monoclinic Cu₂NiSiO₄ in P2/m by evGW0@r²SCAN → theoretical band gap 2.8 eV
WPd3 in I4/mmm, at 2.5 GPa by DFT (PBEsol) → volume 14 Å³/atom
K2NiF4-type Ca2SiO4 in I4/mmm, +3% biaxial strain in the (100) plane by rigid-ion Morse (force field) → energy relative to the unstrained cell 13.34 meV/atom, mean in-plane stress, positive in tension 6.295 GPa
Ca5Sb2OTe in P4/mmm by DFT (r2SCAN) → lowest optical phonon at the zone centre (negative if imaginary) 48.71 cm⁻¹
Mg2EuAs2 in P-3m1, -0.5% biaxial strain in the (0001) plane by DFT (PBEsol) → density of states within about 0.2 eV of the Fermi level 1.087 states/eV per atom, spin polarisation near the Fermi level 98.60 %, largest spin moment on one atom 6.815 μB, energy relative to the unstrained cell 0.449 meV/atom, mean in-plane stress, positive in tension -0.609 GPa
BaAg3Si in I4mm by hybrid DFT (HSE06) → bulk modulus 56 GPa
orthorhombic Ba₅SSe₄ in Immm by PET-OMat-S (machine-learned potential) → shear modulus (Hill average) 21.34 GPa, Young's modulus (Hill average) 53.53 GPa, Poisson's ratio (Hill average) 0.254, longitudinal speed of sound in a polycrystal 3.715 km/s, transverse speed of sound in a polycrystal 2.133 km/s, elastic Debye temperature 212.4 K
tetragonal ScZrGa in P4/nmm by hybrid DFT (HSE06) → bulk modulus 84 GPa
tetragonal LaLuCu₂O₂Se₂ in P4mm by PBEsol+U → lowest optical phonon at the zone centre (negative if imaginary) 52.73 cm⁻¹
ZrAgAl2 in P4/mmm by DFT-LDA (remark: without LO-TO splitting) → highest zone-center phonon frequency 320 cm-1
MgYAu2 in P63/mmc by DFT (r2SCAN) → volume 21 Å³/atom
Nb3Co in Pm-3n by DFT (PBEsol) → theoretical band gap 0.0 eV